r2SCAN predicts that Ar at an interstitial site in RuO$_2$ (P4$_2$/mnm) (preferred site, Ar with 7 O and 1 Ru as neighbors, host Ru displaced from regular lattice positions) (remark: run without spin, though r2SCAN would give the crystal moments) has a closest Ar-O contact of 2.23 angstrom, a closest Ar-Ru contact of 2.33 angstrom and a distance from Ar to the nearest ideal Ru lattice site (vacant) of 0.88 angstrom.